First-principles data

Co2Al2S5 [R3m, #160] / r2SCAN+rVV10 / maximum on-site magnetic moment: 2.34 μB / saturation magnetization: 0.00 T / E(lowest non-FM order) − E(FM): -128 meV per magnetic atom
Sc6Ge [C2/m, #12] / r²SCAN / maximum on-site magnetic moment: 0.39 μB / saturation magnetization: 0.00 T / magnitude of the spin polarization at the Fermi level: 0.00 % / E(lowest non-FM order) − E(FM): -21 meV per magnetic atom
Fe3Rh2 [R-3m, #166] / r²SCAN / maximum on-site magnetic moment: 3.25 μB / saturation magnetization: 2.01 T / magnitude of the spin polarization at the Fermi level: 50 % / E(lowest non-FM order) − E(FM): 216 meV per magnetic atom [experiment: Fe0.6Rh0.4 (alloy): saturation moment per atom 2.26 μB (0 K)]
ScCr3As3 [C2/m] / r2SCAN+rVV10 (remark: the magnetic order is undecided) / maximum on-site magnetic moment: 3.24 μB / saturation magnetization: 0.43 T / magnitude of the spin polarization at the Fermi level: 12 %